Calculated properties

compound, space group, case, theory, remark, result
gallium mononitride, -, "(B_Ga–v_Ga) defect complex, charge -2, C1 symmetry, local vibrational mode: the 2nd highest of 5 found about its light atoms, in a phonon gap", DFT-r2SCAN, "the defect has a further local mode, which wasn't calculated", mode kinetic energy fraction on N at 1.65 Å from the defect's B 0.26; mode kinetic energy fraction on N at 1.59 Å from the defect's B 0.20; mode kinetic energy fraction on the defect B 0.14; mode kinetic energy fraction on N at 1.66 Å from the defect's B 0.13; mode kinetic energy fraction on N at 1.67 Å from the defect's B 0.12
reaction Ru(C6H6)(chd)* → Ru(cyclo[CCHCHCHCHCH])(chd)* + H* on Ru(10-15) precovered with 1.2 chd per nm², -, "1.69 nm² cell, chd: 1,3-cyclohexadiene", harmonic transition-state theory on rev-vdW-DF2, "this method missed its lab check on clean surfaces' barriers; may be too fast, as any rise to the separated fragments isn't counted", "log10 of the reactive uptake coefficient at 300 °C, excluding site blocking by the layer 0.0"
polar Pca2₁ phase of ZrO₂ with 6.25 cat.% Mg and 6.25 cat.% Mo, -, "zero external stress, random alloy modelled by one Zr₂₈Mg₂Mo₂O₆₄ SQS", DFT-PBEsol, -, "mean static k value at fixed strain 28.5; κ along the long axis a (static, fixed strain) 23.4; static dielectric constant along b at fixed strain 30.6; εcc(0) at fixed strain, c being the polar axis 31.3"
"amorphous HfO2 with 6.7 OH per nm², then modified (OH replaced by Br: 0.8 per nm²)", -, "recoil ejection of Br from the surface, kick along the outward normal to the Br atom, which has 1 Br-Hf bond to the surface and is outermost, 1.19 nm² cell at 0 K, one trajectory after a recoil of 5.808 eV", r2SCAN molecular dynamics, a learned potential made the glass, restoring force F acting on the recoiling Br atom at 14.8 fs 1.45 eV/Å; restoring force F acting on the recoiling Br atom at 28.3 fs 1.49 eV/Å; restoring force F acting on the recoiling Br atom at 44.8 fs 1.26 eV/Å; restoring force F acting on the recoiling Br atom at 61.3 fs 1.07 eV/Å; restoring force F acting on the recoiling Br atom at 79.3 fs 0.87 eV/Å
gas-phase reaction of the rhodium amidinate complex Rh(Me-amd)(CO)₂ with NH₂ to form Rh(CH₃NC(CH₃)NCH₂)(CO)₂ and NH₃, -, "Me-amd: N,N'-dimethylacetamidinate", ωB97X-D3(BJ), -, entropy of the doublet transition state relative to the separated reactants at 298 K and 1 bar -172.6 J/(mol K); ZPE contribution to ΔH‡ relative to the separated reactants on the doublet surface 7.9 kJ mol⁻¹
monoclinic ZrO2, P21/c, "Se on O's site, charge +2, on the O site with 3 Zr at 2.05 to 2.16 Å", DFT-r2SCAN, such values missed their lab check, "O 1s binding energy shift relative to defect-free bulk in the initial-state approximation (single atom 2.9 Å from the defect centre) 0.42 eV; mean initial-state O 1s binding energy shift of 2 atoms at 3.3 Å from the defect centre, relative to the pristine crystal 0.41 eV; O 1s binding energy shift relative to defect-free bulk in the initial-state approximation (single atom 3.5 Å from the defect centre) 0.14 eV; O 1s binding energy shift relative to defect-free bulk in the initial-state approximation (single atom 3.6 Å from the defect centre) 0.46 eV; O 1s binding energy shift relative to defect-free bulk in the initial-state approximation (single atom 4.3 Å from the defect centre) 0.67 eV; O 1s binding energy shift relative to defect-free bulk in the initial-state approximation (single atom 4.6 Å from the defect centre) 0.64 eV"
Ru-substituted (112)[11̄0] STGB (Mo site) of C11b MoSi₂, -, 4.89 at/nm² of solute, LAK + Landauer transport, "the same calculation in r2SCAN missed its lab check on pure metals' clean boundaries; the functionals differ widely on the added resistance; may not be converged; sensitive to the cell, as the crystal has few channels", added area-specific resistance vs. the undoped boundary 23.0 fΩ m²; RA 39.4 fΩ m²; mean electron reflectance 82.1 %; Landauer G/A 0.02085 ×10¹⁵ S/m²
a-Al₂O₃/a-InGaZnO₄ stack, -, Zn atom (bonded to 3 O at 1.83 to 2.08 Å and 1 N at 2.02 Å; bonded to the added N; 0.2 Å into the amorphous InGaZnO4 from the interface) at N on O's site with added H (charge 0; 0.7 Å into the amorphous InGaZnO4 from the interface) in a stack, DFT-HSE06, one small model of the interface; includes a wider rearrangement of the stack, "q_Zn (IAO, ground state) 1.53 e"
Ruddlesden-Popper Sr4Ti3O10 with 4 Pb for Sr in 2 formula units, -, "lowest arrangement found, stress-free, space group P1, the ideal Ruddlesden-Popper cell's axes a ≤ b", DFT-PBEsol, not checked against measurements, unit cell parameter a 3.880 Å; b-axis length 3.979 Å; lattice constant c 28.227 Å; unit-cell volume per formula unit (V/Z) 217.29 Å3; average M–X–M angle between connected octahedra 170.9 deg; maximum deviation of the cell angles from 90° 4.2 deg
antiferroelectric lead(II) zirconate, -, "Si_Pb, Wyckoff site 4g, coordinated by 4 O atoms, average bond length 2.50 Å", r2SCAN with HSE06 band edges, a lower state may be missing, most positive thermodynamically stable charge state 2 e
wurtzite Al₀.₆₇Sc₀.₃₃N with 16.7% Y on the cation sublattice, -, "+3% biaxially strained (0001) film, disorder represented by a single Al₂₄Sc₁₆Y₈N₄₈ SQS, concerted polarization flip through the flat-layered hexagonal structure", DFT-r2SCAN, the same calculation in r2SCAN+rVV10 missed its lab check; real films switch at far lower fields, "theoretical intrinsic coercivity from the steepest slope of the polarization-reversal path, forward 10.2 MV/cm; homogeneous-switching coercive field from the path's steepest slope, backward 10.4 MV/cm"
beta-gallium sesquioxide, -, "(S_O–v_O) defect complex, charge +1, spin 1/2, on the O site with 3 Ga at a mean 1.91 Å and the O site with 3 Ga at a mean 1.91 Å, about C1 symmetry, nucleus: Ga with 3 O at 1.85 to 1.89 Å, with the most spin", DFT-HSE06, this charge is never the stable one; the isotropic part lacks core polarization, gallium-69 hyperfine parameter along the principal axis of weakest coupling 2066 MHz; middle principal value of A(⁶⁹Ga) by magnitude 2067 MHz; gallium-69 hyperfine parameter along the principal axis of strongest coupling 2256 MHz
the aqueous cleavage of the Si-Ge bond of Si(GeH3)(OH)2-GeH3 (a cluster model of SiGe) by HF, -, "6 further explicit waters, etchant at 1 mol/L, associative path", ωB97M-V/SMD//B3LYP-D4, this method missed its lab check; the change with temperature is unreliable; ωB97M-V's barriers for Ge and SiGe are far above those from measured etch rates, maximum Gibbs energy rise from the reactants or any minimum to a later transition state at 80 °C 66.4 kJ mol⁻¹; decadic logarithm of the Eyring–Polanyi rate per bond in s⁻¹ at 80 °C with etchant at 1 mol dm⁻³ 3.0
first intermediate in the aqueous cleavage of the Si-Si bond of SiH(SiH3)(OH)-SiH3 (a cluster model of silicon) by F⁻ with NH4⁺, -, "3 further explicit waters, etchant at 1 mol/L, its parts already together, associative path; at this point: adduct", B3LYP-D4/C-PCM, -, "Si(central)–Si(leaving) bond length 2.345 Å; new-bond length d(Si–F) 2.232 Å; ∠(new bond, bond to LG) 78 deg"
La₂Si₂O₇ in non-crystalline form, -, "one He atom, at one cell's bottleneck, in a ring of 3 La, 1 Si and 4 O atoms, centred 1.87 Å from the nearest atom of the undisturbed glass, closest contact He to O 2.09 Å, at the transition state", r2SCAN+rVV10, a learned potential made the glass, Bader atomic charge Q(He) -0.04 e; Δr_max of the host atoms 0.30 Å; strain energy stored in the glass 0.27 eV
"van der Waals stack of 5 MoSe₂ sheets in the order AbA, BcB, AbA, CaC, AbA", -, "sites labeled bottom to top, uppercase for anions and lowercase for cations", r2SCAN+rVV10, -, lattice constant (fixed at the monolayer value) 3.302 Å; change in electrostatic potential from the bottom vacuum to the top vacuum 1.3 mV; out-of-plane polarization P_2D (positive upward) 0.012 pC/m
a-SiO₂ on a-InGaZnO₄ (model 2), -, Zn atom (bonded to 3 O at 1.90 to 2.11 Å and 1 N at 1.96 Å; bonded to the added N; 1.3 Å into the amorphous InGaZnO4 from the interface) at an O vacancy with added N (charge +1; 2.2 Å into the amorphous InGaZnO4 from the interface) in a stack, PBEsol ΔSCF on HSE06 geometries, atoms' shifts narrowly missed their lab check; one small model of the interface; includes a wider rearrangement of the stack; atoms move off their sites, Zn 2p CLS vs. mean BE inside defect-free a-InGaZnO₄ 0.49 eV; initial-state part of ΔEB(Zn 2p) w.r.t. the mean EB of interior sites in amorphous InGaZnO₄ with the defect absent 0.52 eV; screening contribution to the Zn 2p binding-energy shift with respect to the average inside the a-InGaZnO₄ without the defect -0.03 eV
the reaction Al(dmap)(CH3)* → Al(CH3)* + dmap* on Al/Cu-terminated η2-CuAl(001) (axes b < c < a), -, dmap: 1-dimethylamino-2-propoxide, r2SCAN+rVV10//rev-vdW-DF2, the same calculation in rev-vdW-DF2 missed its lab check; DFT didn't follow the whole path, forward activation barrier from the adsorbed reactant 1.11 eV
β-trisilicon tetranitride, P6₃/m, "Pd_Si, -3 charge state, S = 1/2, symmetry close to C1", r2SCAN on HSE06 geometries, -, total spin population on the N atoms 0.33 electrons; total spin population on the Pd atoms 0.62 electrons; total spin population on the Si atoms 0.05 electrons
an O vacancy near the interface of HfO2 on GaN(0001), -, "3.7 Å into the amorphous HfO2 from interface 1, the Ga face, (0001), of GaN against HfO2, at a site bonded to 3 Hf", DFT-HSE06, one site in one model, "total spin magnetisation in charge state +2 0.00 Bohr magnetons; d_min(Hf–Hf) across the vacancy, q = +2 3.60 Å"
"amorphous mixed oxide of indium, gallium and zinc in the atomic proportions 2:3:1", -, "O atom (neighbours Ga at 1.80 Å (which has 4 O), Ga at 1.89 Å (4 O), Zn at 2.14 Å (5 O)), quenched, defect-free, sample ID 7, 1 eV broadening applied, energy calibrant: measured ZnO peak", LAK with a full core hole on r2SCAN geometries, such values missed their lab check; a learned potential made the glass, "oxygen K-edge XAS onset (0.25 Mb cross-section threshold) 532.14 eV; centroid energy of the O K-edge absorption spectrum between 528 and 548 eV 538.57 eV; E_peak (O K-edge XAS, peak 1 of 3) 534.4 eV; O K-edge XAS peak position (peak 2 of 3) 537.5 eV; photon energy at the 3rd of 3 O K-edge absorption maxima 545.2 eV"
otherwise hydrogen-covered silicon (110) face, -, "band of the Si-H stretch of SiH bonded to three Si (2 modes per cell) at the reacting site after the step Br* + H* → HBr(g) (at two bonded surface atoms (Ge-Br and Ge-H)), cell area 1.3 nm²", DFT-PBEsol, "not checked against measurements; the product may have lower forms; rough, from few k-points", "infrared intensity per cell, sum of the two in-plane polarizations 150 km/mol"
"RuO₄/TiN(111) (Ti-terminated, clean)", -, "coverage 1.08 per nm², reacted: split into Ru (on Ti) and 4 × O (on Ti), 4 Ru-O bonds opened", vdW-DF2, the same calculation in r2SCAN+rVV10 missed its lab check; other products may be lower, "reaction energy for chemisorption from the gas, with reaction at the surface (negative = exothermic) -19.29 eV"
amorphous oxide of In and Zn in the atomic ratio 1:2, -, "Zn atom (neighbours O at 1.94, 1.94 and 1.98 Å; H at 1.81 Å; nearest metal Zn at 2.73 Å; 1.81 Å from the defect) at an O vacancy holding one H (charge +1; as H on metal; the missing O was bonded to 4 Zn; nearest metals Zn at 1.9 Å, Zn at 1.9 Å, Zn at 2.0 Å, Zn at 2.5 Å and Zn at 3.5 Å)", LAK on r2SCAN geometries, "such values missed their lab check; a learned potential made the glass; the sign means little, as η is near 1", C_Q (e²qQ/h) of ⁶⁷Zn 15.3 MHz; EFG tensor asymmetry 0.90
substitutional Nb at the Si site 1.4 Å below the Si-terminated (011) surface of MnP-type RhSi, -, "shortest axis b, longest axis c", RPBE on rescaled rev-vdW-DF2 geometries, "the same calculation in rev-vdW-DF2 missed its lab check on pure metals; a whole plane shifted sideways, so it may depend on the slab's size; reference state: a whole plane shifted sideways, so it may depend on the slab's size", E_segr from a like site at 4.2 Å depth to this site (negative if exothermic) -0.11 eV
zinc-blende ZnS, F-43m, K on Zn's site, DFT-HSE06, -, distance between K and its nearest neighbor S in the +1 charge state 2.88 Å; K dopant offset from the lattice site at q = +1 1.09 Å; distance between K and its nearest neighbor S in the -1 charge state 2.70 Å; K dopant offset from the lattice site at q = -1 0.30 Å
interstitial Sr atom in organosilicate glass (SiCOH) with one methyl per three Si atoms, -, EF = Eg/2 above the VBM, DD-PBE0 on r2SCAN geometries, not checked against measurements; the glass is a bond-switching model, charge state with the lowest formation energy 2 e
"slab model of the antipolar orthorhombic Pbca Hf₀.₅Zr₀.₅O₂ (001) surface (free-standing, 6 cation layers)", -, "indices defined for lattice constants 10.0, 5.2, 5.1 Å, hafnium and zirconium occupying alternate planes, double-sided adsorption with 2 HF per side in a 53 Å² cell", one-shot HSE06 on r2SCAN+rVV10 orbitals and geometries, not checked against measurements, "E_surf (mean of both faces, relative to the crystal and free HF at 0 K) 0.1 J/m2; E_form from bulk monoclinic P21/c and free molecular HF at 0 K 78.6 meV per cation; relative energy of the parent bulk polymorph, referenced to bulk monoclinic P21/c 55.1 meV per cation"
amorphous In-Ga-Zn oxide (In:Ga:Zn = 1:3:2), -, "O atom (bonded to 2 Ga and 1 Zn; 2.62 Å from the defect) at interstitial H (charge -1; as H on metal; nearest metals Ga at 1.8 Å, Zn at 1.8 Å, Zn at 2.8 Å, In at 2.9 Å and Ga at 3.1 Å)", LAK on r2SCAN geometries, such values missed their lab check; a learned potential made the glass; usually not the lowest form at this charge, electric quadrupole coupling constant C_Q of the O-17 nucleus 4.30 MHz
Al₃Ir intermetallic, P6₃/mmc, "free-standing wire, 0.63 nm across and running along [0001],, 16 atoms per unit cell, composition Al₁₂Ir₄, T = 300 K, transport along the wire axis", DFT-r2SCAN, not checked against measurements; partly reconstructed from the ideal cut; another spin state competes, ballistic electrical conductance for a chemical potential shift of -0.2 eV 2.24 G₀; ballistic electrical conductance for a chemical potential shift of -0.1 eV 2.58 G₀; ballistic electrical conductance for a chemical potential shift of +0.1 eV 2.18 G₀; ballistic electrical conductance for a chemical potential shift of +0.2 eV 1.68 G₀
"SiH2(NEt2)2 adsorbed on W(110), with half a layer of O in threefold hollows (2×1)", -, "coverage 0.59 per nm², reacted: split into SiC8H21N2 (on W) and H (on W), 1 Si-H bond opened", rev-vdW-DF2, not checked against measurements; other products may be lower, "reaction energy for chemisorption from the gas, with reaction at the surface (negative = exothermic) -1.93 eV"
NH₃ adsorbed on the Rh(211) surface precovered with 5.6 × 10^14 Cl atoms/cm², -, surface cell area 1.07 nm², rev-vdW-DF2, -, Bader net charge Q_ads 0.21 e; adsorption-induced work function change -0.36 eV; ω_max of the adsorbate (harmonic) 3381 1/cm